Calculated properties

Calculations on ordered ZnS0.25Se0.75 (#156) (-0.5% biaxial strain parallel to (0001)) with r2SCAN yield a perpendicular strain ε⊥ along the (0001) normal of 0.291 %. With r2SCAN, we obtain for Mg2SiO4 (#164) (+1.5% biaxial strain parallel to (0001)) a perpendicular strain ε⊥ along the (0001) normal of -0.539 %.